DFT results

We ran SevenNet-0 (machine-learned potential) on NaFeF₃ in Cmcm, no. 63 (uniaxial strain ∥ [010]: -2%) and found that its strain energy per atom is 0.891 meV/atom and its axial stress under uniaxial loading (tensile positive) is -1.159 GPa.